Computed values

Ti2Ta3B6 [Cmmm] by r²SCAN → volume 10 Å³/atom